Simulation summary

With LDA on r2SCAN+rVV10 geometries, we obtain for a freestanding ZrO₂ membrane with (010) faces and 6 cation layers, derived from the polar oIII polymorph (Pca2_1) (polar c axis, 2×1 surface cell (54 Å²), unpassivated, 1 Sr_Zr + 1 V_O per cell, Sr in the surface cation layer) (remark: the same calculation in r2SCAN+rVV10 missed its lab check; includes a rearrangement of a face with the dopants in the middle) a dopant segregation energy referenced to the mid-film site, negative when segregation is favored of -0.748 eV per Sr.